SiC (space group P63mc), silicon recoil atom, polytype 4H, site: one of the inequivalent positions, coordination: 4 C, cell: 192 atoms at 0 K, recoil direction: [0.83 -1 0.17 -0.06], angle to bonded-neighbor direction: 51°, impact parameter: 0.6 Å to C lying 3.6 Å ahead by r2SCAN molecular dynamics => max. KE of any other atom (E_PKA = 35.7 eV) 5.2 eV, max. KE of any other atom (E_PKA = 42.8 eV) 8.4 eV, max. KE of any other atom (E_PKA = 46.9 eV) 10.4 eV, max. KE of any other atom (E_PKA = 51.4 eV) 12.9 eV